Simulation summary

- ZnAl₂Te₂Se₂ in P1, No. 1: r2SCAN and r2SCAN+rVV10 (remark: signs depend on the cell's orientation) ionic part of the EO coefficient r52 -0.27 pm/V, ionic part of the EO coefficient r41 -0.30 pm/V, ionic part of the EO coefficient r63 -0.09 pm/V, ionic part of the EO coefficient r22 -0.15 pm/V, ionic part of the EO coefficient r43 -0.11 pm/V, ionic part of the EO coefficient r53 -0.25 pm/V
- iridium monoboride (IrB) in Cmcm, No. 63: DFT-r2SCAN Drude plasma frequency in the a direction 4.3 eV, plasma energy ħω_p in the b direction 2.9 eV, plasma energy along the c axis 3.7 eV